Simulation summary

r²SCAN+SOC run on Mg3Cd3Pt4Au2 (space group I4/mmm, tetragonal) (remark: doubtful) finished: mixing energy relative to Mg3Pt2Au and Cd3Pt2Au in the P4/mmm structure = 0.532 meV per atom